First-principles data

The (110) surface plane of ZrCoNiSn (space group F-43m, #216) (11.0-Å-thick slab) was studied in LDA (remark: doubtful: it includes the strain energy of another functional's geometry), where its surface formation energy equals 1.7 J/m2.
A substitutional Lu impurity at the Hf site in HfTaSe2Te2 (space group P2/m, #10) (on 1 of 4 sublattice sites) was studied in rVV10, where its substitution energy equals -0.7 eV.
Within PET-MAD-S 1.6 (machine-learned potential), BaIrP (space group Cmce, #64) is found to have an atomic volume of 25 Å^3/atom.
Within r2SCAN+SOC, a substitutional Au impurity at the Co site (4-fold site) in Ti4Co7Ge6 (space group Im-3m, #229) (on 1 of 14 sublattice sites) is found to have a density of states within about 0.4 eV of the Fermi energy of 0.825 states/eV per atom.
ScAg3Zn2 (space group P63/mmc) was studied in PBEsol, where its density of states within about 0.4 eV of the Fermi energy equals 0.500 states/eV per atom.
Within r²SCAN, Sr3Zn3Si2Ge (space group R32, #155) is found to have a transverse sound velocity vt of the polycrystalline aggregate of 2.980 km/s and a θD from the mean sound velocity of 338.8 K.
Within TASK, S substituting for O in MgMnC2O6 (space group R-3) (1 in 18) is found to have a net μ_spin per cell of 15 μ_B and a maximum site-projected spin moment of 4.684 μ_B.
A neutral Fe monovacancy in Mn4FeGe3 (space group P-31m, #162) (32-atom host supercell, chemical potentials taken from the elemental phases) was studied in MACE-MPA-0 (machine-learned potential), where its energy of formation equals 0.7 eV.
The (010) surface plane of RbCaBrI2 (space group P2_1/m, #11) (9.2-Å-thick slab) was studied in MACE-MPA-0 (machine-learned potential), where its surface formation energy equals 0.2 J/m2.
Au substituting for Al in MnAl (space group P4/mmm) (1 in 16) was studied in PBEsol+DMFT, where its maximum PM-phase persistent d-shell moment equals 2.460 μ_B and its max. d-shell μ_inst equals 2.890 μ_B.
BaNiSnGe2 (space group I4mm) was studied in BEEF-vdW, where its density of states within about 0.2 eV of the Fermi energy equals 0.403 states/eV per atom.
The (10-11) surface plane of Gadox (gadolinium oxysulfide) (5.9-Å-thick slab) was studied in PBEsol, where its ionization potential equals 2.1 eV.
Within r²SCAN, a substitutional Cl impurity at the N site (next to 6 Hf) in Hf4ZrTiN6 (space group P-1, #2) (on 1 of 12 sublattice sites) is found to have a density of states within about 0.4 eV of the Fermi energy of 0.330 states/eV per atom.
Bi substituting for Ti in Ag4TiTe4 (space group I-42m) (1 in 4) was studied in PET-MAD-S 1.6 (machine-learned potential), where its substitution energy equals 3.1 eV.
Mn2GeS4 (space group Fd-3m) was studied in r²SCAN, where its density of states within about 0.4 eV of the Fermi energy equals 0.284 states/eV per atom, its DOS spin polarization near EF equals 70.32 % and its maximum site-projected spin moment equals 4.389 μ_B. As measured, Mn2GeS4 (orthorhombic, Pnma) has an ordered moment of 4.7 μB (for Mn, 4.2 K).
Within PBEsol+DMFT, Cs4CrSe4 (space group I-42m, #121) is found to have a theoretical bandgap energy of 0.7 eV.